the gas-phase dissociative electron attachment e⁻ + AlMe2(OSiMe3) → AlMe2⁻ + OSiMe3 was studied in CCSD(T)//ωB97X-D3(BJ) (remark: not checked against measurements), where its thermochemical threshold energy at 0 K equals 5.01 eV.

Within CCSD(T) with measured sublimation enthalpies and rev-vdW-DF2's formation energy of the solid, the reaction TiF4(g) + 3 SiH4(g) → TiSi2(s) + SiF4(g) + 6 H2(g) is found to have a reaction enthalpy at 298 K of -2.70 eV.

Within r2SCAN meta-GGA, an added Ru atom in a-TeO2 (charge 0, mean over cells' lowest sites) (remark: not checked against measurements; a learned potential made the glass) is found to have a solution energy (against bulk Ru) of 1.26 eV and a solution energy (against a free Ru atom) of -5.01 eV.

Within RPBE//rev-vdW-DF2, *RuCl2(CO)3 + *AlH2 → *RuCl(CO)3 + *AlH2Cl on the mixed Al/Ru-terminated RuAl(110) surface is found to have an activation barrier from the separately adsorbed reactants of 0.75 eV.

CF2 adsorbed on bare 4H-SiC(11-20) (coverage 0.93 per nm², intact) was studied in rev-vdW-DF2//r2SCAN+rVV10 (remark: the same calculation in r2SCAN+rVV10 missed its lab check; at best metastable, as a reacted form is lower in r2SCAN+rVV10), where its adsorption energy (negative if bound) equals -3.06 eV.

SiH3N(CH3)2* → SiH2N(CH3)2* + H* on the Ni-terminated (100) surface of δ-Ni2Si (b < a < c setting) with 2.9 CH2CHCH2/nm² preadsorbed (1.05 nm² cell) was studied in RPBE//rev-vdW-DF2 (remark: the layer rearranges into a higher form than its reference, and a lower one may exist), where its energy of the transition state relative to the gas-phase reactant equals 0.00 eV and its energy of the transition state less that on the clean surface, both relative to the gas equals 1.08 eV.

The reaction Co(CO)3(NO) → Co(CO)2(NO)* + CO (neutral ligand's displacement) on hydroxylated m-HfO2(-111) (2.3 terminal OH nm⁻², 2.3 bridging OH nm⁻²) (1.31 nm² cell) was studied in ωB97M-V//r2SCAN+rVV10 (remark: not checked against measurements; a more strongly bound state lies off this path; its electronic state is in doubt), where its adsorption energy before reaction (negative if bound) equals -0.81 eV.

Within PBE0-D3(BJ)/SMD//B3LYP-D4, Ga-O bond breaking by HF(aq) plus H3O⁺(aq) in Ga2O3 modeled as a GaF2(H2O)-OGa(OH)2(H2O) cluster (3 further explicit waters, etchant at 1 mol/L, its parts already together, a path on which the metal first binds the new group) (remark: this method missed its lab check; includes the metal's uptake of water; the metal may hold too few waters; forms with a further bridge, which can be much lower, were left out) is found to have a Gibbs energy of the product complex relative to the separated reactants (25 °C) of -37.9 kJ/mol.

Within rev-vdW-DF2, the reaction Ir(C2H4)2(acac)* → Ir(C2H4)2* + acac* on Ir(211) precovered with 1.6 acac per nm² (1.82 nm² cell, acac: acetylacetonate) (remark: this method missed its lab check on clean surfaces' barriers; the layer has a lower arrangement that the search missed; the layer rearranges into a higher form than its reference, and a lower one may exist; the search may have missed a lower arrangement of the layer; DFT didn't follow the whole path) is found to have an activation barrier from the adsorbed reactant of 0.26 eV, an energy of the transition state relative to the gas-phase reactant of -2.06 eV and an energy of the transition state less that on the clean surface, both relative to the gas of 1.10 eV.

Dissolved Ir in CoSi2 (space group Fm-3m) (rich limits set by the pure elements or spontaneous vacancies, ignoring other compounds) was studied in r2SCAN meta-GGA (remark: not checked against measurements), where its equilibrium activation energy of diffusion as an interstitial, from its most stable site (Co-rich) equals 3.04 eV and its equilibrium activation energy of diffusion as an interstitial, from its most stable site (Si-rich) equals 3.65 eV.

Zr(NMe2)4 adsorbed on bare β-Si3N4(0001) (coverage 0.67 per nm², intact) was studied in ωB97M-V//r2SCAN+rVV10 (remark: not checked against measurements; partly dissociated, with a bond stretched by over 18%; the surface is metastable, as it has a lower form), where its adsorption energy (negative if bound) equals -9.43 eV.

The bound He–vacancy pair, with the vacancy on the O site, in IrO2 (space group P4_2/mnm) (He next to 5 O and 2 Ir, including the vacancy's formation, He taken from He gas, removed O referred to the pure element) was studied in RPBE on rescaled r2SCAN geometries (remark: not checked against measurements), where its solution energy (without zero-point energy) equals 4.91 eV and its solution energy (with zero-point energy from r2SCAN) equals 5.01 eV.

An O atom (neighbours Ga at 1.83 Å (which has 4 O), Ga at 1.92 Å (5 O), In at 2.12 Å (6 O); 3.65 Å from the defect) at an O vacancy (charge 0; the missing O was bonded to 1 In and 2 Ga; nearest metals In at 1.2 Å, Ga at 1.6 Å, Ga at 3.2 Å, Ga at 3.3 Å and Ga at 3.4 Å) in amorphous In-Ga-Zn oxide (In:Ga:Zn = 1:4:1) (1 eV broadening, energy scale calibrated to ZnO's measured peak) was studied in r2SCAN with a full core hole (remark: such values missed their lab check; a learned potential made the glass; includes a lasting rearrangement of the glass), where its onset of the O K-edge absorption (where the cross-section reaches 0.25 Mb) equals 531.93 eV, its centroid of the O K-edge absorption (over 528 to 548 eV) equals 539.01 eV, its peak energy of the O K-edge absorption (1st of 2 peaks) equals 533.9 eV and its peak energy of the O K-edge absorption (2nd of 2 peaks) equals 540.9 eV.

Within harmonic transition-state theory on r2SCAN+rVV10//rev-vdW-DF2, Rh(100): cyclo[CCH(O)CH2CH2CCHCHCH2]* → cyclo[CCH(O)CH2CH2CCHCHCH]* + H* (remark: the same calculation in rev-vdW-DF2 missed its lab check on barriers) is found to have a log10 of the forward rate constant in s⁻¹ (200 °C) of 8.8, a log10 of the forward rate constant in s⁻¹ (300 °C) of 9.6, a log10 of the forward rate constant in s⁻¹ (400 °C) of 10.2 and a log10 of the backward rate constant in s⁻¹ (300 °C, per site at unit coverages) of 5.0.

Within r2SCAN meta-GGA, an O atom (bonded to 3 In and 1 Ga; 2.56 Å from the defect) at an O vacancy holding one H (charge -1; as H on metal; the missing O was bonded to 1 In and 2 Ga; nearest metals Ga at 1.7 Å, Ga at 1.9 Å, In at 1.9 Å, In at 3.2 Å and In at 3.3 Å) in amorphous In-Ga-O with In:Ga = 2:1 (remark: not checked against measurements; a learned potential made the glass; it may ionize in a larger cell; metals trap two of the electrons, and in HSE06 such forms are almost never as stable as charge +1; without the cell's charged background, about 0.2 eV higher per unit of positive charge; with the core hole its sign may differ) is found to have an initial-state O 1s binding-energy shift (relative to its element's mean in the defect-free film) of 0.40 eV and an initial-state O 1s binding-energy shift (relative to the same atom without the defect) of -0.12 eV.

Within LAK ΔSCF on r2SCAN geometries, a W atom (bonded to 1 H at 1.84 Å and 10 W at 2.65 to 3.18 Å; bonded to the added H; 2.1 Å into the electrode from the electrode's outer plane) at interstitial H (3.3 Å into the electrode from the electrode's outer plane) in a stack of W(110)/m-HfO2(010)/W(110) stack with 5.6 extra O atoms per nm² (remark: atoms' shifts narrowly missed their lab check; one small model of the interface) is found to have a core-level W 4f7/2 binding energy (from the Fermi level, calibrated to one measured line) of 31.38 eV and a core-level W 4f binding-energy shift (relative to the mean line inside the electrode without the defect) of 0.22 eV.

Within r2SCAN with a full core hole, an O atom (neighbours In at 2.03 Å (which has 5 O), In at 2.07 Å (6 O), In at 2.17 Å (6 O)) in amorphous-phase In2O3 (defect-free, quenched sample 7, 1 eV broadening, energy scale calibrated to ZnO's measured peak) (remark: not checked against measurements; a learned potential made the glass) is found to have a peak cross-section of the O K-edge absorption (1st of 3 peaks) of 0.94 Mb, a peak cross-section of the O K-edge absorption (2nd of 3 peaks) of 0.76 Mb and a peak cross-section of the O K-edge absorption (3rd of 3 peaks) of 0.52 Mb.

Within HSE06 hybrid DFT, a Rh-on-Ge substitution in cristobalite-like GeSe2 (space group I-42d) is found to have a zero phonon line (electron capture at charge 0) of 1.46 eV, a relaxation energy (electron capture at charge 0) of 0.32 eV, a mean phonon energy (electron capture at charge 0) of 19 meV, a lower bound on the Huang Rhys factor (electron capture at charge 0) of 16.6, a classical barrier to nonradiative capture (electron capture at charge 0) of 1.01 eV and an emission peak if radiative (electron capture at charge 0) of 1.14 eV.

Within CCSD(T)//ωB97X-D3(BJ), gaseous FeCpH(CO) (name: carbonyl(cyclopentadienyl)hydridoiron) (remark: not checked against measurements; spin-contaminated) is found to have a vertical electron affinity of 0.97 eV, an adiabatic electron affinity of 1.27 eV and an anion vertical detachment energy of 1.31 eV.

Within PBE0-D3(BJ)//ωB97X-D3(BJ), the gas-phase protolysis Rh(CH2CHCH2)3 + CH3CH2OH → Rh(CH2CHCH2)2(CH3CH2O) + CH3CHCH2 (remark: the same calculation in ωB97M-V missed its lab check on activation energies; the saddle lies below the separated products) is found to have an activation enthalpy at 298 K (from separated reactants, singlet path) of 42.4 kJ/mol.

Within r2SCAN ΔSCF, amorphous 1:1:4 indium-gallium-zinc oxide (defect-free) (remark: such values missed their lab check; a learned potential made the glass) is found to have a change in the mean binding-energy difference O 1s less In 3d (relative to crystalline In2O3, highest of 6 quenched samples) of 0.20 eV, a scatter (1σ) of the change in the mean binding-energy difference O 1s less In 3d (over 6 quenched samples) of 0.06 eV, a change in the mean binding-energy difference O 1s less Zn 2p (relative to crystalline ZnO, mean over 6 quenched samples) of -0.28 eV, a change in the mean binding-energy difference O 1s less Zn 2p (relative to crystalline ZnO, lowest of 6 quenched samples) of -0.37 eV, a change in the mean binding-energy difference O 1s less Zn 2p (relative to crystalline ZnO, highest of 6 quenched samples) of -0.15 eV and a scatter (1σ) of the change in the mean binding-energy difference O 1s less Zn 2p (over 6 quenched samples) of 0.08 eV.

Within r2SCAN meta-GGA, a Co interstitial defect in ordered Hf0.5Zr0.5O2 (space group Cmmm) is found to have a Bader charge of the Co atom (defect charge +4) of 1.61 e, a Bader charge of the Co atom (defect charge +3) of 1.40 e, a Bader charge of the Co atom (defect charge +1) of 0.84 e and a Bader charge of the Co atom (defect charge -1) of 0.07 e.

Within r2SCAN+rVV10, polar orthorhombic (Pca21) HfO2 with La on 3.12% of the cation sites, Y on 3.12% of the cation sites and compensating vacancies on 1.56% of the O sites (stress-free, one quasi-random Hf30LaYO63 cell, single domain, axis 1 the long one and 3 along the polarization as counted from fluorite) (remark: not checked against measurements) is found to have an elastic constant C11 of 388 GPa, an elastic constant C22 of 382 GPa, an elastic constant C33 of 381 GPa, an elastic constant C23 of 124 GPa, an elastic constant C13 of 115 GPa and an elastic constant C12 of 148 GPa.

Within HSE06 hybrid DFT, extra H atom at an interstitial site near the amorphous HfO2/amorphous Al2O3 interface (1.1 Å into the amorphous Al2O3 from interface 1, bonded to 1 O at charge +1, bonded to 1 Al + 1 Hf at charge -1) (remark: one site in one model) is found to have a net spin moment (charge state -1) of 0.00 μB, a length of the H atom's shortest bond, to Al (charge state -1) of 1.867 Å and an intrinsic atomic orbital (IAO) charge of the H atom (charge state -1) of -0.28 e.

The Pt-H pair (Pt on Ni's site and interstitial H) in NiSi (space group Pnma) (MnP type structure, 96-site supercell, 3.38 Å apart, sharing 1 host neighbour, H beside 3 Ni and 2 Si) was studied in r2SCAN meta-GGA, where its change in the relaxation volume on pairing equals 0.0 Å³, its largest displacement of a host atom equals 0.16 Å, its Bader charge of Pt equals -1.65 e, its shortest Pt-Si distance equals 2.36 Å, its displacement of Pt off the lattice site equals 0.05 Å and its Bader charge of H equals -0.28 e.

Within DD-r2SCAN, a P-on-Si substitution complexed with a H interstitial defect in alpha-quartz SiO2 (space group P3_221) (net spin 0 μB at charge +2 and 1 μB at charge +1) (remark: it has rearranged away from the named sites; one charge is never the lowest (negative U); the pair isn't bound at some charges; the carrier changes its orbital on the way; one vibration describes it poorly; such barriers missed their lab check, and real ones can be far lower) is found to have a classical capture barrier from the configuration-coordinate curves (hole capture at charge +1) of 0.03 eV.

Within rev-vdW-DF2, an ordered monolayer of the thiol C6H6S (R-SH → RS* + H*, R = phenyl, H* on a surface anion) on clean hexagonal La2O3(0001) slab (remark: not checked against measurements; a small difference, which magnifies errors; at one density or more, includes a rearrangement of the surface) is found to have a reaction energy per added molecule (on going from 2.99 to 3.74 per nm², negative if favourable) of -2.6 eV and a reaction energy per added molecule (on going from 3.74 to 4.99 per nm², negative if favourable) of 0.0 eV.

an O vacancy with added N near the interface of amorphous Al2O3 on SnO(001) (2.7 Å into the SnO from interface 1) was studied in HSE06+D3(BJ) (remark: one site in one model), where its net spin moment (charge state -1) equals 0.00 μB, its length of the N atom's shortest bond, to Sn (charge state -1) equals 2.140 Å and its intrinsic atomic orbital (IAO) charge of the N atom (charge state -1) equals -0.99 e.

Ca on Si's site in Ni3Si (space group Pm-3m) was studied in optB86b-vdW on r2SCAN geometries (remark: not checked against measurements), where its solution energy (against bulk Ca and bulk Si) equals 2.86 eV.

Within G0W0@ωB97X-D3(BJ)//ωB97X-D3(BJ), gaseous AlH(OiPr) (name: hydrido(isopropoxo)aluminium) (remark: not checked against measurements) is found to have a binding energy of occupied level 13 (counted from the highest, with levels of like energy grouped) of 16.9 eV, a binding energy of occupied level 14 (counted from the highest, with levels of like energy grouped) of 19.5 eV, a binding energy of occupied level 15 (counted from the highest, with levels of like energy grouped) of 22.5 eV, a binding energy of occupied level 16 (counted from the highest, with levels of like energy grouped) of 24.6 eV and a binding energy of occupied level 17 (counted from the highest, with levels of like energy grouped) of 30.4 eV.

Within HSE06 ΔSCF, a C atom (bonded to 1 H at 1.07 Å and 3 Si at 1.82 to 1.85 Å; bonded to the added H; 1.5 Å into the 4H-SiC from the interface at the Si face (0001) of 4H-SiC) at a regular C-C bond with added 2 H (charge 0; 0.6 Å into the 4H-SiC from the interface at the Si face (0001) of 4H-SiC) in a stack of model 4 of the polar SiO2/4H-SiC interfaces (remark: atoms' shifts narrowly missed their lab check; one small model of the interface; the named bond stays whole, and another breaks) is found to have a core-level C 1s binding-energy shift (relative to the mean line inside the 4H-SiC without the defect) of -0.37 eV.

Within r2SCAN with HSE06 band edges + a polaron self-interaction correction, a Na-on-Sc substitution in C-type Sc2O3 (on the 8a site with 6 O neighbours at a mean 2.12 Å) (remark: a charge may not be stable; the host's gap may be too narrow; the carriers probably lie mostly on the host's atoms) is found to have a transition level above valence band (-1/-2) of 1.28 eV and a transition level below conduction band (-1/-2) of 4.41 eV.